First-principles data

| Compound | Case | Theory | Remark | Result |
|---|---|---|---|---|
| isolated slab with 6 metal-atom layers built from bulk P21/c ZrO2 in the (111) orientation | bare, doped with 1 Sr for Zr and 1 O vacancy per 49 Å² cell, dopants in the second cation layer | LDA on r²SCAN+rVV10 geometries | the same calculation in r2SCAN+rVV10 missed its lab check; includes a lasting rearrangement of the host | segregation energy from the film center, negative if favorable -1.069 eV per Sr |
| diffusion of the substitutional S–Al-vacancy pair along the Σ3 (112)[1-10] STGB of CsCl-type RuAl | - | r²SCAN | not checked against measurements; the defect's lowest form includes an antisite, and might come apart; not relaxed in its magnetic state | E_seg relative to the same defect in bulk RuAl (negative = bound) -0.37 eV |
| monoclinic HfO2 | lutetium–scandium defect pair (Lu_Hf–Sc_Hf), charge -1, spin 1/2, about C1 symmetry, nucleus: Hf with 7 O at 2.03 to 2.27 Å, 3.87 Å from the atom with the most spin | HSE | this charge is never the stable one; the isotropic part lacks core polarization | smallest-magnitude principal value of the ¹⁷⁷Hf hyperfine tensor -2.09 MHz; ¹⁷⁷Hf A-tensor eigenvalue of intermediate magnitude -2.19 MHz; largest-magnitude principal value of the ¹⁷⁷Hf hyperfine tensor -2.21 MHz |
| a-Ga2O3 | O atom (neighbours Ga at 1.82 Å (which has 4 O), Ga at 1.87 Å (4 O), Ga at 2.11 Å (6 O)), defect-free, quenched sample 5, 1 eV broadening, energy scale calibrated to ZnO's measured peak | r²SCAN with a full core hole | not checked against measurements; a learned potential made the glass | O K-edge absorption cross section at the 1st of 2 peaks 1.34 Mb; σ_abs at O K-edge peak 2 of 2 0.79 Mb |
| amorphous Si3N4 slab bearing 4.3 NH2 and 4.3 NH per square nanometer of surface | band of the Si-N stretch of NH2 bonded to Si (mixed with the wag of NH2 bonded to Si; the lower in wavenumber of 2 such; one mode per cell) at the reacting site before the step N-H* + SiMe3(NMe2) → N-SiMe3* + HNMe2, 1.2 nm² cell | GGA-PBEsol | such values missed their lab check in r2SCAN+rVV10; one small patch, and a learned potential made the glass | wave number (harmonic) 763 cm⁻¹ |
| the gas-phase protolysis MoOCl4 + HBr → MoOBrCl3 + HCl | - | CCSD(T)//ωB97X-D3(BJ) | the same calculation in ωB97M-V missed its lab check on activation energies; its basis overbinds saddles with such heavy atoms, so the barrier is probably too low | ΔH‡ (298 K, singlet path, vs. separated reactants) 32.7 kJ/mol |
| (101) surface of α-cristobalite SiO2 with a single-silanol density of 4.9 nm⁻² | etch step (*NH)2(*O)SiF + HF(g) + NH3(g) → (*NH)2SiF2 + *OH + NH3(g) (HF breaking the Si-O back bond, with NH3 as the proton's relay; NH in place of two of the site's O neighbours), 1.63 nm² cell | r²SCAN+rVV10 | a proton is already shared or passed in the adsorbed state; the saddle covers only a later part of the step | change in zero-point energy from the adsorbed reactant to the transition state -0.01 eV |
| wurtzite Al0.75Sc0.25N with Zr on 6.25% of the cation sites and compensating vacancies on 2.08% of the cation sites | (0001) film at +3% biaxial strain, one quasi-random Al32Sc12Zr3N48 cell | r²SCAN+rVV10 | - | ⟨u⟩ 0.4234; half the trace of the in-plane stress tensor (tensile positive) 7.7 GPa |